Simulation summary

[PBEsol] B8PN7 (P3m1, no. 156): highest zone-centre vibration of the computed cell = 1164 cm⁻¹, energy of mixing from BN and BP in the P63mc structure = 288.9 meV/atom